Al atom inserted into amorphous Al2SiO5, total charge +3, EF halfway between the band edges, sample mean over cells with the metal at each cell's lowest-energy site / PBEsol on r2SCAN geometries (remark: not checked against measurements; a learned potential made the glass) / solution energy with respect to elemental bulk Al: -1.11 eV / solution energy relative to a free Al atom: -4.92 eV
tantalum monocarbide in Fm-3m, Cu substituting for Ta / RPBE on r2SCAN geometries (remark: not checked against measurements) / solution energy of Cu relative to bulk Cu and bulk Ta: 3.90 eV
In interstitial in hydrogenated amorphous silicon (a-Si:H, 10 at.% H), total charge +1, EF halfway between the band edges, sample mean over cells with the metal at each cell's lowest-energy site / DD-PBE0 on r2SCAN geometries (remark: not checked against measurements; a learned potential made the glass) / solution energy relative to a free In atom: -2.36 eV
ScAl in Pm-3m, O trapped at a vacancy of Al, O next to 1 Al and 4 Sc, including the vacancy's formation, O taken from H2O with release of H2, removed Al referred to the pure element / r2SCAN+rVV10 on rescaled r2SCAN geometries (remark: not checked against measurements) / E_sol (no ZPE): -1.67 eV / solution energy E_sol with r²SCAN ZPE: -1.89 eV